Computed values

harmonic transition-state theory on optB88-vdW//rev-vdW-DF2 run on reaction RuCp2* → Ru(Cp)* + (Cp)* on Ru(10-15) precovered with 11.8 H per nm², 1.69 nm² cell (remark: the same calculation in rev-vdW-DF2 missed its lab check on clean surfaces' barriers; an adsorbate's ring lies on the surface, and has nearly left its metal; may be too fast, as any rise to the separated fragments isn't counted) finished: decadic logarithm of the forward rate coefficient in s⁻¹ at 200 °C = 12.4, decadic logarithm of the forward rate coefficient in s⁻¹ at 300 °C = 12.6, decadic logarithm of the forward rate coefficient in s⁻¹ at 400 °C = 12.7
harmonic transition-state theory on optB88-vdW//rev-vdW-DF2 run on bond scission in Al(CH3)3* to give Al(CH3)2* and CH3* on Mo(321) with a pre-existing (CH3)3CN adlayer of density 3.0 nm⁻², 1.67 nm² cell (remark: the same calculation in rev-vdW-DF2 missed its lab check on clean surfaces' barriers; it may split as it lands; the layer has a lower arrangement that the search missed; the layer rearranges into a higher form than its reference, and a lower one may exist; the search may have missed a lower arrangement of the layer; may be too fast, as any rise to the separated fragments isn't counted) finished: decadic logarithm of the forward rate coefficient in s⁻¹ at 200 °C = 9.4, decadic logarithm of the forward rate coefficient in s⁻¹ at 300 °C = 10.0, decadic logarithm of the forward rate coefficient in s⁻¹ at 400 °C = 10.4
harmonic transition-state theory on RPBE//rev-vdW-DF2 run on surface reaction cyclo[CH(O)CHCH2CH2CHCH](ads) → chd(ads) + O(ads) on Ir(100), chd: 1,3-cyclohexadiene finished: decadic logarithm of the forward rate coefficient in s⁻¹ at 200 °C = 3.7, decadic logarithm of the forward rate coefficient in s⁻¹ at 300 °C = 5.3, decadic logarithm of the forward rate coefficient in s⁻¹ at 400 °C = 6.5, log10(k_rev/s⁻¹) at 300 °C, per site at unit coverages = -0.4
harmonic transition-state theory on r2SCAN+rVV10//rev-vdW-DF2 run on step Rh(acac)3* → Rh(CH3C(O)CHC(CH2)O)(acac)2* + H* on the (111) face of rhodium precovered by 15.9 Zn atoms per nm², 1.57 nm² cell, acac: acetylacetonate (remark: the same calculation in rev-vdW-DF2 missed its lab check on clean surfaces' barriers; the slab's lower magnetic state isn't used; may be too fast, as any rise to the separated fragments isn't counted) finished: decadic logarithm of the forward rate coefficient in s⁻¹ at 200 °C = -2.4, decadic logarithm of the forward rate coefficient in s⁻¹ at 300 °C = 0.1, decadic logarithm of the forward rate coefficient in s⁻¹ at 400 °C = 1.9, log10 of the reactive sticking coefficient at 300 °C = -13.2
harmonic transition-state theory on r2SCAN+rVV10//rev-vdW-DF2 run on reaction Cu(hfac)(cod)* → Cu(cyclo[CCH2CH2CHCHCH2CH2CH])(hfac)* + H* on Al-terminated θ-CuAl2(001) precovered with 13.7 H per nm², 1.83 nm² cell, cod: 1,5-cyclooctadiene, hfac: hexafluoroacetylacetonate (remark: the same calculation in rev-vdW-DF2 missed its lab check on clean surfaces' barriers; the surface itself rearranges; the layer rearranges into a higher form than its reference, and a lower one may exist; an adsorbed state may be short-lived; it may split as it lands; the barrier may be too high, as the path starts above the reactants' lowest state; may include a further rebuilding of the surface; a lower path, on which other bonds change too, may exist; may be too fast, as any rise to the separated fragments isn't counted) finished: decadic logarithm of the forward rate coefficient in s⁻¹ at 200 °C = -19.3, decadic logarithm of the forward rate coefficient in s⁻¹ at 300 °C = -13.7, decadic logarithm of the forward rate coefficient in s⁻¹ at 400 °C = -9.8